r2SCAN run on amorphous Al₂O₃ film between (111)-oriented platinum electrodes, O atom (bonded to 3 Al at 1.84 to 2.27 Å and 1 Pt at 2.12 Å; 2.5 Å into the amorphous Al2O3 from the electrode's outer plane) in a stack (remark: one small model of the interface) finished: Bader atomic charge Q_B(O) in the electronic ground state = -1.44 e, number of screening electrons drawn onto the core-hole atom in states within roughly 1 eV of the Fermi energy = -0.02
r2SCAN on r2SCAN+rVV10 geometries run on hydroxylated (1̄11) facet of m-HfO₂ bearing 2.3 terminal and 2.3 bridging OH groups plus 2.3 adsorbed H₂O per nm², O atom (bonded to C, and to Hf of the surface) of intact adsorbed acetic acid, coverage = 0.76/nm2 (remark: at best metastable, as a reacted form is lower) finished: Bader effective charge of oxygen in the ground state = -1.27 e, Q_Bader of O (final state, incl. core-hole charge) = -0.73 e, adsorbate Bader electron gain in the core-hole state (overstates charge transfer) = 0.16
r2SCAN on r2SCAN+rVV10 geometries run on hydroxylated (0001) slab of hexagonal La₂O₃ (OH coverage: 10.0 nm⁻²), surface O atom (bonded to H and 2 La; accepting an H bond from O; 0.1 Å below the adsorbate-free surface's top heavy atom) beside reacted SiH2I2 (split into H2ISi (on O) and I (on La)), coverage = 0.83/nm2 (remark: one of several forms of this termination; the surface is metastable, as it has a lower form; other products may be lower; a little less sure, as it converged slowly) finished: Q_Bader of O (final state, incl. core-hole charge) = -0.82 e
r2SCAN run on ordered Hf₀.₅Zr₀.₅O₂ (Pc, No. 7), Ti_Hf-N_O pair, polar orthorhombic phase, alternating Hf/Zr (001) layers, charge state -1, O site coordinated by 2 Hf (2.12–2.24 Å) and 2 Zr (2.15–2.26 Å) finished: avg. Bader charge (2 O sites, 2.2 Å from defect center) = -1.29 e, q_Bader(O) for one atom 2.3 Å from the defect center = -1.31 e, q_Bader(O) for one atom 2.4 Å from the defect center = -1.28 e, q_Bader(Zr) for one atom 2.6 Å from the defect center = 2.61 e, q_Bader(O) for one atom 2.6 Å from the defect center = -1.32 e, q_Bader(Hf) for one atom 2.7 Å from the defect center = 2.62 e
r2SCAN run on β-gallia, Li_Ga-Al_Ga pair, charge -2, on the Ga site with 6 O at 1.94 to 2.07 Å, atom: O with 1 Ga at 1.79 Å, 1 Al at 1.80 Å and 1 Li at 2.03 Å, 1.8 Å from the defect finished: ground-state partial charge on oxygen from Bader analysis = -1.44 e, defect-induced change in the Bader charge on oxygen = -0.14 e
r2SCAN on r2SCAN+rVV10 geometries run on α-cristobalite SiO2(101) with 4.9 single silanols per nm², surface O atom (bonded to Si, and to V of the adsorbate; 0.1 Å above the adsorbate-free surface's top heavy atom) beside the adsorbed product of the step O-VOCl2* + H2O → O-VOCl(OH)* + HCl (earlier: VOCl3 binds at O-H and loses Cl as HCl), coverage 0.61 per nm² (remark: the product may have lower forms) finished: Bader effective charge of oxygen in the ground state = -1.31 e, Q_Bader of O (final state, incl. core-hole charge) = -0.79 e
r2SCAN on r2SCAN+rVV10 geometries run on In₂O₃(111) (bixbyite, hydroxylated, bridging OH: 3.4 nm⁻²), surface O atom (bonded to 3 In; accepting an H bond from N; 0.5 Å below the adsorbate-free surface's top heavy atom) beside reacted Hf(NMe2)4 (turned into C8H25HfN4 (with H from the slab, on In and O)), coverage = 0.56/nm2 (remark: other products may be lower) finished: Bader effective charge of oxygen in the ground state = -1.26 e, Q_Bader of O (final state, incl. core-hole charge) = -0.80 e
r2SCAN run on alpha-aluminium oxide (R3̄c, No. 167), Mg_Al-C_O pair, defect charge of +1 finished: q_Bader(O) for one atom 3.4 Å from the defect center = -1.67 e, q_Bader(O) for one atom 4.7 Å from the defect center = -1.67 e, q_Bader(O) for one atom 4.8 Å from the defect center = -1.67 e, q_Bader(Al) for one atom 4.8 Å from the defect center = 2.50 e
r2SCAN run on cubic yttrium(III) oxide, V_Y-Al_Y pair, charge -3, on the Y site with 6 O at 2.28 Å and the Y site with 6 O at 2.25 to 2.33 Å, atom: O with 1 Al at 1.77 Å and 2 Y at 2.18 to 2.37 Å, 1.8 Å from the defect finished: ground-state partial charge on oxygen from Bader analysis = -1.55 e, defect-induced change in the Bader charge on oxygen = -0.08 e
r2SCAN on r2SCAN+rVV10 geometries run on bare θ-TaN(0001), ending in Ta, O atom (in CH2O; bonded to H and C, and to Ta of the surface) of reacted HCOOH (split into CH2O (on Ta) and O (on Ta)), coverage = 1.12/nm2 (remark: the surface is metastable, as it has a lower form; other products may be lower) finished: Bader effective charge of oxygen in the ground state = -1.17 e, Q_Bader of O (final state, incl. core-hole charge) = -0.84 e, adsorbate Bader electron gain in the core-hole state (overstates charge transfer) = 0.73
r2SCAN on r2SCAN+rVV10 geometries run on TiN(111), with a full layer of NH in the places of the next N, O atom (in H2O, which has no bond to the surface; bonded to 2 H; accepting an H bond from N, donating an H bond to O) of reacted H2O2 (split into O (on Ti) and H2O (with no bond to the surface)), coverage 1.08 per nm² (remark: an idealized termination; other products may be lower) finished: Bader effective charge of oxygen in the ground state = -1.32 e
r2SCAN on r2SCAN+rVV10 geometries run on pristine tungsten (110) substrate, O atom (in C11H10Co2O5; bonded to C, and to W of the surface; one of 2 alike) of the adsorbed product of the step CCTBA → CO* + C11H10Co2O5* (CCTBA dissociates at its Co-C bond), coverage = 0.88/nm2 (remark: the product may have lower forms) finished: Bader effective charge of oxygen in the ground state = -1.14 e, Q_Bader of O (final state, incl. core-hole charge) = -0.76 e, adsorbate Bader electron gain in the core-hole state (overstates charge transfer) = 0.90, spread of initial-state O 1s binding-energy shifts over like sites (maximum minus minimum) = 0.11 eV